Computed values

compound; space group; case; experimental value; method; remark; result
InAl₃N₂As₂; P3m1, #156; -; -; DFT (PBEsol); -; "density of states within about 0.2 eV of the Fermi level 0.110 states/eV per atom; shear modulus (Hill average) 33.56 GPa; Young's modulus (Hill average) 90.25 GPa; elastic constant C11 134.7 GPa; elastic constant C12 82.90 GPa; elastic constant C13 60.92 GPa"
InAsSSe₃; P1, #1; -; -; optB88-vdW; -; hole mass (harmonic mean over directions) 0.314 m_e
Hf₂SiN₄; P3̄m1, #164; -; -; RPA@r2SCAN; -; formation energy -0.95 eV/atom
Ag₅Mg; R32, #155; -; -; r2SCAN meta-GGA; -; volume 17.4 Å³/atom
In₃AlP₃Bi; Cm, #8; -; -; r2SCAN+D3(BJ); -; formation energy -0.27 eV/atom
Pb₆Se₂S₃; C2, #5; -; -; HSE06 hybrid DFT; -; formation energy -0.42 eV/atom
InGa₂P₂As; I4̄m2, #119; +3.6% equibiaxial strain in (001), other strain components zero; -; DFT (PBEsol); -; calculated band gap 0.25 eV
Ra₂ZrSnO₆; Fm3̄m, #225; -; -; PET-MAD-S 1.6 (machine-learned potential); -; volume 15.3 Å³/atom
ordered Cd₀.₄Zn₀.₆Te; I4̄m2, #119; +2.4% shear deformation between [100] and [001]; -; HSE06 hybrid DFT; -; lowest optical phonon at the zone centre (negative if imaginary) 33.91 cm⁻¹
Cs₂HgSiSe₄; I4̄2m, #121; -; -; HISS; without LO-TO splitting; highest zone-center phonon 426 cm-1
TiCr2; Fd-3m; +3.38% shear strain between [001] and [110]; -; TM; -; calculated band gap 0.00 eV
TiO3; P6322; on the lattice of IrO3; -; SCAN; -; calculated band gap 0.00 eV
Hf₆NiGa₂; P6̄2m, #189; -; -; r2SCAN meta-GGA; -; "lattice constant a 7.710 Å; lattice constant c 3.351 Å; density 12.21 g/cm³; mean distance to the nearest neighbour 2.745 Å"
MnPtCl6; R-3; -; -; r2SCAN meta-GGA; -; highest zone-centre vibration of the computed cell 327.5 cm⁻¹
Ru2IrSi3; P4/mmm; -; -; MS2; -; density of states within about 0.2 eV of the Fermi level 0.452 states/eV per atom
LiCu₂VS₄; P4̄2m, #111; -; -; DFT (PBEsol); -; "highest zone-centre vibration of the computed cell 476.9 cm⁻¹; shear modulus (Hill average) 14.36 GPa; Young's modulus (Hill average) 36.95 GPa; elastic constant C11 93.26 GPa; elastic constant C12 16.38 GPa; elastic constant C13 6.45 GPa"
NaBrCl₂; R3̄m, #166; -; -; DFT-LDA; -; formation energy -1.05 eV/atom
IrPtO₄; Cmmm, #65; -; -; HSEsol; -; volume 10.4 Å³/atom
RbKMg₂As₂; P4mm, #99; keeping the RbKMg₂P₂ lattice; -; HSE06 hybrid DFT; -; calculated smallest direct gap 2.233 eV
TaHfInC; P3̄m1, #164; -; -; rev-vdW-DF2; -; density of states within about 0.2 eV of the Fermi level 0.264 states/eV per atom
TaVN₂; Cmc2₁, #36; -; -; PBEsol+DMFT; -; calculated band gap 0.00 eV
ZrNi5; Cmmm; -; ZrNi5 (AuBe5 type, F-43m): band gap 0 eV (a metal, no gap); r2SCAN meta-GGA; -; calculated band gap 0.00 eV
ordered Ga₀.₅Al₀.₅N; P3m1, #156; (101̄0) biaxial strain, ε = -1.2%; -; LC-ωPBE; -; calculated smallest direct gap 9.774 eV
Cs₂Au₂TiS₄; C222, #21; -; -; DFT (PBEsol); -; formation energy -0.99 eV/atom